Calculated properties

Ba₃CdO₉Ta₂ (P3̄m1, trigonal), Ta-site vacancy by r2SCAN with HSE06 band edges → transition level above valence band (+1/0) 0.91 eV, transition level below conduction band (+1/0) 4.18 eV, transition level above valence band (0/-1) 1.67 eV, transition level below conduction band (0/-1) 3.42 eV, transition level above valence band (-1/-5) 2.48 eV, transition level below conduction band (-1/-5) 2.61 eV
Cd₂SeTe (P4̄m2, tetragonal), vanadium on the Cd site by r2SCAN+rVV10 with HSE06 band edges (remark: further charges may be stable) → transition level above valence band (+1/0) 0.91 eV, transition level below conduction band (+1/0) 0.44 eV